Simulation summary

r2SCAN meta-GGA gives full-Heusler Mn2TiSi a modulus of elasticity in shear of 105 GPa and an E-modulus of 270 GPa. r2SCAN meta-GGA predicts that TmCrGe (Amm2, no. 38) has a theoretical density of 8.34 g/cm3 and a Fermi-level density of states of 0.229 per eV per atom. r2SCAN meta-GGA predicts that TiMo2In (F-43m, no. 216) has a magnetization M of 0.00 μB per atom. r2SCAN meta-GGA predicts that Hf2MnCo (Fm-3m, no. 225) has an enthalpy of formation of -0.19 eV/atom. r2SCAN+rVV10 predicts that MoP4 (C2/c, no. 15) (ISPIN = 1) has a mean atomic volume of 16.2 Å³ per atom. r2SCAN meta-GGA predicts that MnZr3N5 (C2/m, no. 12) has a mean atomic volume of 11.6 Å³ per atom. r2SCAN+U predicts that Cu2ZnNiO5 (P2/m) (remark: the magnetic order is undecided) has a maximum on-site magnetic moment of 1.65 Bohr magnetons, a magnetisation μ0M of 0.07 T and a ferromagnetic stabilization energy relative to the lowest competing magnetic order of -51 meV per magnetic atom. r2SCAN meta-GGA predicts that Re6MnB3 (P6_3mc, no. 186) has a theoretical Eg of 0.00 eV. r2SCAN meta-GGA gives Ta3WMo (C2/m, no. 12) a modulus of elasticity in shear of 79 GPa and an E-modulus of 212 GPa. r2SCAN+U gives Cu2ZnMn(AsO4)2 (P2_1/m, no. 11) a theoretical Eg of 0.68 eV. r2SCAN+rVV10 predicts that HfSnN2 (R3m, no. 160) has a mean atomic volume of 15.4 Å³ per atom. r2SCAN meta-GGA predicts that Ti3MoFe4 (Im-3m, no. 229) has a magnetization M of 0.42 μB per atom. diffusion Monte Carlo on cohesion (with LDA's fixed nodes, against r2SCAN) predicts that cubic Li2S has a DMC correction to E_coh of 0.04 eV/atom. r2SCAN+rVV10 predicts that Cu2CoSe3 (P6_3/mmc, no. 194) has an enthalpy of formation of -0.23 eV/atom. r2SCAN+rVV10 gives TaNb2Se5 (Cmcm) (remark: the magnetic order is undecided) a maximum on-site magnetic moment of 1.03 Bohr magnetons, a magnetisation μ0M of 0.00 T, a magnitude of the spin polarization at the Fermi level of 0.00 % and a ferromagnetic stabilization energy relative to the lowest competing magnetic order of -4 meV per magnetic atom. r2SCAN meta-GGA gives NaTiHg (Cmcm, no. 63) an enthalpy of formation of -0.01 eV/atom. r2SCAN meta-GGA predicts that Cs2RuH8 (C2/c, no. 15) has a magnetization M of 0.00 μB per atom. r2SCAN+rVV10 gives ZrW2N4 (P-31m, no. 162) a magnetization M of 0.00 μB per atom. r2SCAN meta-GGA gives Mn2Ni2H (010) (Cmce, no. 64) a work function Φ of 4.48 eV. r2SCAN meta-GGA gives ZnZrN2 (P63mc) a modulus of elasticity in shear of 88 GPa and an E-modulus of 229 GPa. r2SCAN meta-GGA predicts that MnCo3Ga4 (111) (P4/mmm, no. 123) has a specific surface energy of 1.56 J/m^2. HSE06 hybrid DFT predicts that LaBiFe2O6 (R3, no. 146) has a magnetization M of 0.00 μB per atom. r2SCAN meta-GGA predicts that Fe9Si (101) (I4_1/a, no. 88) has a work function Φ of 4.20 eV. r2SCAN meta-GGA gives Cr2Cu5Ga3 (P4/nmm, no. 129) an enthalpy of formation of -0.07 eV/atom. r2SCAN meta-GGA predicts that Mo3BN5 (P1, no. 1) has a theoretical density of 5.84 g/cm3, an energy above the lowest-energy combination of other phases of 77 meV per atom, an atomisation energy per atom of 5.89 eV/atom and a Fermi-level density of states of 0.10 per eV per atom. r2SCAN meta-GGA gives La2AlCr2N5 (P-1, no. 2) a theoretical density of 5.99 g/cm3, an energy above the lowest-energy combination of other phases of 137 meV per atom, an atomisation energy per atom of 5.39 eV/atom and a Fermi-level density of states of 0.09 per eV per atom. r2SCAN+rVV10 predicts that Hf4S5 (Cm) has an enthalpy of formation of -1.75 eV/atom. r2SCAN meta-GGA predicts that half-Heusler MnNiSb (110) has a work function Φ of 4.54 eV. r2SCAN meta-GGA predicts that Y2CoTi2N5 (C2/m, no. 12) has a mean atomic volume of 11.6 Å³ per atom. r2SCAN meta-GGA predicts that Sn4C (Cmcm, no. 63) has a mean atomic volume of 31.7 Å³ per atom. r2SCAN meta-GGA predicts that the (10-14) surface of TiCr3Al2 (P-3m1) has a specific surface energy of 1.92 J/m^2. r2SCAN+U predicts that Fe2WO6 (Cc) has a magnetization allowing for noncollinear spins of 0.00 T and a net magnetic moment per magnetic atom with unconstrained spin directions of 0.00 Bohr magnetons.